Calculated properties

A neutral Si-on-Pd antisite in HfPd2Si2 (I4/mmm) (25-atom cell) was studied in DFT-r2SCAN, where its mean outward NN displacement Δr around the defect equals 0.083 Å and its maximum change in position of a host atom equals 0.165 Å.